Simulation summary

SrAsP2 (space group Cm); MACE-MPA-0 (machine-learned potential); shear modulus (VRH average): 24.27 GPa; VRH Young's modulus: 62.39 GPa; frequency of the highest optical mode at Γ in the computed cell: 322.2 cm^-1; enthalpy of mixing ΔH_mix from the C2/m end members SrP3 and SrAs3: 17.09 meV/atom; VRH Poisson's ratio: 0.285; polycrystalline longitudinal elastic wave velocity vl: 4.519 km s⁻¹
CaPd12 (space group P6/mmm); PET-OMAD-S (machine-learned potential); shear modulus (VRH average): 39.62 GPa; VRH Young's modulus: 110.0 GPa; elastic stiffness coefficient c11: 226.4 GPa; elastic stiffness coefficient c12: 135.6 GPa; elastic stiffness coefficient c13: 120.2 GPa; elastic stiffness coefficient c33: 260.8 GPa